DFT results

Sr2GaBiO6 (space group Fm-3m) (same cell size and shape as Sr2GaTaO6) was studied in GGA-PBEsol (remark: doubtful), where its GH equals 98.33 GPa, its aggregate Young's modulus Y (VRH) equals 250.3 GPa, its C11 equals 337.2 GPa, its C12 equals 106.7 GPa, its C44 equals 88.41 GPa and its isotropic Poisson ratio (VRH) equals 0.273. Within MACE-MPA-0 (machine-learned potential), CdSnO3 (space group R32) is found to have a GH of 47.27 GPa, an aggregate Young's modulus Y (VRH) of 127.3 GPa, a C11 of 225.1 GPa, a C12 of 132.7 GPa, a C13 of 90.06 GPa and a C33 of 186.3 GPa.